Calculated properties

At the MACE-MPA-0+D3(BJ) (machine-learned potential) level, epsilon-InSe in P-6m2 (+1.5% uniaxial strain along [11-20]) shows a strain energy per atom of 1.113 meV/atom and a uniaxial normal stress (compression negative) of 0.776 GPa.
According to DFT (PBEsol), ZnCdP4 in Pc (+3% shear strain between [010] and [001]) has a strain energy per atom of 2.201 meV/atom and a shear stress σ_s of 1.119 GPa.
At the DFT-LDA level, wurtzite cadmium selenide (+0.75% uniaxial strain along [11-20]) shows a strain energy per atom of 0.217 meV/atom and a uniaxial normal stress (compression negative) of 0.337 GPa.
According to r2SCAN meta-GGA, Ca2Ge in Fm-3m (+0.75% biaxial strain in the (001) plane) has a strain energy per atom of 0.888 meV/atom and a mean in-plane stress (negative in compression) of 0.719 GPa.
According to DFT (PBEsol), BaZnO2 (barium zincate) in P3121 (-3% uniaxial strain along [1-100]) has a strain energy per atom of 4.068 meV/atom and a uniaxial normal stress (compression negative) of -2.630 GPa.
At the r2SCAN meta-GGA level, Mg3Zn2O5 in R-3m (+0.8% biaxial strain in the (0001) plane) shows a strain energy per atom of 1.362 meV/atom and a mean in-plane stress (negative in compression) of 3.054 GPa.
According to BEEF-vdW, In3AlAs2Sb2 in Cmm2 (+1% uniaxial strain along [010]) has a strain energy per atom of 0.613 meV/atom and a uniaxial normal stress (compression negative) of 0.615 GPa.
At the r2SCAN meta-GGA level, YAlO3 (yttrium orthoaluminate) in R-3c (+1.2% biaxial strain in the (0001) plane) shows a strain energy per atom of 4.378 meV/atom and a mean in-plane stress (negative in compression) of 6.039 GPa.
At the DFT (PBEsol) level, BeGaAlTe4 in I-4 (-0.8% biaxial strain in the (001) plane) shows a strain energy per atom of 0.906 meV/atom and a mean in-plane stress (negative in compression) of -0.564 GPa.
At the GAM level, stannite Cu2HgGeS4 (+0.5% biaxial strain in the (110) plane) shows a strain energy per atom of 0.249 meV/atom and a mean in-plane stress (negative in compression) of 0.516 GPa.
At the Hartree-Fock level, HgZn4Se2Te3 in R3m (-2.4% uniaxial strain along [11-20]) shows a strain energy per atom of 3.588 meV/atom and a uniaxial normal stress (compression negative) of -1.607 GPa.
At the PET-MAD-S 1.6 (machine-learned potential) level, cubic antiperovskite Ca3AuN (+2.4% uniaxial strain along [001], other dimensions held) shows a strain energy per atom of 4.221 meV/atom and a uniaxial normal stress (compression negative) of 2.456 GPa.
According to HISS+SOC, TaNbAs4 in Cm (+3% uniaxial strain along [001], other dimensions held) has a strain energy per atom of 14.80 meV/atom and a uniaxial normal stress (compression negative) of 8.635 GPa.
According to r²SCAN+D4, Zn2GaAl3O8 in R-3m (+1.2% biaxial strain in the (0001) plane) has a strain energy per atom of 3.685 meV/atom and a mean in-plane stress (negative in compression) of 5.063 GPa.
At the TM level, TlScF6 in R-3 (+2.4% uniaxial strain along [0001]) shows a strain energy per atom of 0.980 meV/atom and a uniaxial normal stress (compression negative) of 1.048 GPa.
According to DFT (PBEsol), Ga2S3 (gallium sesquisulfide) in Imm2 (+0.5% biaxial strain in the (001) plane) has a strain energy per atom of 0.154 meV/atom and a mean in-plane stress (negative in compression) of 0.382 GPa.